Compound & Space group & Method & Theoretical bandgap [eV] & measured \\
\hline
Rb2AgVS4 & Fddd & G0W0 with spin-orbit coupling & 2.80 & - \\
SrCu2Al9 & I41/amd & r2SCAN & 0.00 & - \\
LiGe2Te3 & C2/m & HSE06 & 0.83 & - \\
Cu4TiTe4 & I-42m & HSE06 & 1.57 & - \\
AgIn2SbTe2 & I-4m2 & HSE06 & 0.45 & - \\
AgAlGeSe4 & I-4 & HSE06 & 2.39 & AgAlGeSe4 (phase not stated): band gap 2.02 eV \\
KCdB3O6 & C2/c & HSE06 & 5.57 & - \\
Sc24Al40O95S & P1 & HSE06 & 4.80 & - \\